{"formula": "amorphous Ga-Zn-O with Ga:Zn = 5:1", "case": "Ga atom (bonded to 4 O at 1.83 to 1.87 Å) (the lower in coupling of 2 such), defect-free, melt-quenched sample 8", "xc": "LAK on r²SCAN geometries", "remark": "such values missed their lab check; a learned potential made the glass", "⁷¹Ga quadrupolar coupling constant C_Q [MHz]": -8.6}
{"formula": "amorphous In-Ga oxide (In:Ga = 1:5)", "case": "Ga atom (bonded to 4 O and 1 H; to 4 O without the defect; 1.72 Å from the defect) at interstitial H (charge -1; as H on metal; nearest metals Ga at 1.6 Å, Ga at 1.7 Å, Ga at 2.7 Å, Ga at 3.1 Å and Ga at 3.1 Å)", "xc": "LAK on r²SCAN geometries", "remark": "such values missed their lab check; a learned potential made the glass; usually not the lowest form at this charge", "⁷¹Ga quadrupolar coupling constant C_Q [MHz]": -5.7}
{"formula": "amorphous In-Ga-O with In:Ga = 1:2", "case": "Ga atom (bonded to 4 O; 2.86 Å from the defect) at an O vacancy holding one H (charge -1; as H on metal; the missing O was bonded to 3 Ga; nearest metals Ga at 1.9 Å, Ga at 2.2 Å, Ga at 2.5 Å, Ga at 2.5 Å and Ga at 2.9 Å)", "xc": "HSE06 on r²SCAN geometries", "remark": "such values missed their lab check; a learned potential made the glass; metals trap two of the electrons, and in HSE06 such forms are almost never as stable as charge +1; includes a lasting rearrangement of the glass; the sign means little, as η is near 1", "⁷¹Ga quadrupolar coupling constant C_Q [MHz]": 19.0}
{"formula": "amorphous Ga2O3", "case": "Ga atom (bonded to 4 O at 1.83 to 1.88 Å) (the lower in coupling of 2 such), defect-free, melt-quenched sample 6", "xc": "r²SCAN with semicore states", "remark": "such values missed their lab check; a learned potential made the glass", "⁷¹Ga quadrupolar coupling constant C_Q [MHz]": 9.4}